## ScTiN (space group P3m1)
r2SCAN meta-GGA results
net magnetic moment μ: 0.1 μ_B/atom

## PbGaI5 (space group P4/n)
HSE06 hybrid DFT results
calculated direct gap E_g^dir: 2.49 eV

## tetragonal PtRuZr4 (space group I422, No. 97)
DFT-LDA results
E_form: -0.6 eV/atom

## tetragonal CdGe2S4 (space group I-4, No. 82)
r2SCAN+rVV10 results
E_form: -0.3 eV/atom

## tetragonal Cu2KS2 (space group I4/mmm, No. 139)
r2SCAN+rVV10 results
width of the transparency window above the lowest plasmon: 0.50 eV
spectral bandwidth of optical hyperbolicity: 0.21 eV
CIE 1976 a,b chroma: 33
lightness index L*: 53
a* (+ red, − green): -23
CIELAB yellow-blue coordinate b*: 23

## orthorhombic GaTeI (space group Pnnm, No. 58)
HSE06+D3 results
E_form: -0.5 eV/atom

## tetragonal Ti5Hf2ScN8 (space group I4/mmm, No. 139), wavelength: 633, thickness: 10
PBEsol, from the optical spectrum results
plasma frequency of the conduction electrons: 6.38 eV

## 2H-Ge0.5Si0.5
r2SCAN+rVV10 results
net magnetic moment μ: 0.0 μ_B/atom